* wurtzite AlN (space group P63mc), Sb on N's site, charge +1, spin 1/2, about C3v symmetry, nucleus: N with 4 Al at 1.87 to 1.92 Å, 3.29 Å from the atom with the most spin, mean of 3 alike: HSE net p spin on the atom (in its PAW sphere) 0.026 electrons
* polar orthorhombic HfO2 (space group Pca2_1, No. 29), carbon substitutional on oxygen adjacent to a fluorine substitutional on oxygen, charge +2, spin 1/2, on the O site with 3 Hf at a mean 2.10 Å and the O site with 3 Hf at a mean 2.10 Å, about C1 symmetry, nucleus: O with 3 Hf at 2.04 to 2.12 Å, 2.71 Å from the atom with the most spin: HSE (remark: the electron may be partly the host's own) net p spin on the atom (in its PAW sphere) 0.013 electrons
* beta-Si3N4, rhodium substitutional on silicon, charge -2, spin 3/2, about Cs symmetry, nucleus: N with 3 Si at 1.74 to 1.76 Å, 2.95 Å from the atom with the most spin: HSE net p spin on the atom (in its PAW sphere) 0.024 electrons
* wurtzite GaN, iron substitutional on gallium adjacent to a germanium substitutional on gallium, charge +1, spin 5/2, about Cs symmetry, nucleus: N with 3 Ga at 1.94 to 1.95 Å and 1 Fe at 1.95 Å, 1.95 Å from the atom with the most spin, mean of 2 alike: HSE net p spin on the atom (in its PAW sphere) 0.107 electrons
* alpha-quartz SiO2, zirconium substitutional on silicon adjacent to a zirconium substitutional on silicon, charge -1, spin 1/2, about C1 symmetry, nucleus: O with 1 Si at 1.59 Å and 1 Zr at 1.97 Å, 4.64 Å from the atom with the most spin: HSE (remark: a lower, rearranged state exists) net p spin on the atom (in its PAW sphere) 0.013 electrons
* antiferrodistortive SrTiO3, silver substitutional on titanium, charge -2, spin 1/2, about Ci symmetry, nucleus: O with 1 Ti at 1.76 Å, 1 Ag at 2.24 Å and 3 Sr at 2.50 to 3.01 Å, 2.24 Å from the atom with the most spin, mean of 2 alike: HSE (remark: some of the distortion may be the host's own) net p spin on the atom (in its PAW sphere) 0.009 electrons
* ordered Hf0.5Zr0.5O2 (space group Pc, No. 7), aluminum substitutional on hafnium adjacent to an yttrium substitutional on hafnium, polar orthorhombic phase, Hf and Zr in alternate (001) planes, charge -1, spin 1/2, about C1 symmetry, nucleus: O with 1 Al at 1.90 Å, 1 Zr at 2.33 Å and 1 Y at 2.56 Å, with the most spin: HSE (remark: this charge is never the stable one) net p spin on the atom (in its PAW sphere) 0.593 electrons
* monoclinic ZrO2, cobalt substitutional on zirconium, charge +2, spin 5/2, about C1 symmetry, nucleus: O with 1 Co at 2.08 Å and 3 Zr at 2.11 to 2.23 Å, 2.08 Å from the atom with the most spin: HSE (remark: a lower, rearranged state exists; the ground state is unsure) net p spin on the atom (in its PAW sphere) 0.086 electrons
* alpha-Al2O3, hafnium substitutional on aluminum adjacent to an aluminum vacancy, charge +2, spin 2, about C1 symmetry, nucleus: O with 3 Al at 1.84 to 2.01 Å, 3.07 Å from the atom with the most spin: HSE (remark: the ground state is unsure) net p spin on the atom (in its PAW sphere) 0.592 electrons
* rock-salt MgO, sodium substitutional on magnesium adjacent to an oxygen vacancy, charge 0, spin 1/2, about C4v symmetry, nucleus: O with 5 Mg at 2.02 to 2.11 Å and 1 Na at 2.21 Å, 4.8 Å from the atom with the most spin, mean of 4 alike: HSE net p spin on the atom (in its PAW sphere) 0.008 electrons
* BN (space group F-43m, No. 216), beryllium substitutional on boron adjacent to a magnesium substitutional on boron, charge -1, spin 1/2, about Cs symmetry, nucleus: N with 3 B at 1.53 to 1.54 Å and 1 Be at 1.67 Å, 2.42 Å from the atom with the most spin: HSE net p spin on the atom (in its PAW sphere) 0.095 electrons
* cubic Y2O3 (space group Ia-3, No. 206), silicon substitutional on yttrium adjacent to an oxygen vacancy, charge +2, spin 1/2, on the Y site with 6 O at a mean 2.28 Å, about C1 symmetry, nucleus: O with 1 Si at 1.68 Å and 3 Y at 2.51 to 2.80 Å, 4.21 Å from the atom with the most spin: HSE net p spin on the atom (in its PAW sphere) 0.007 electrons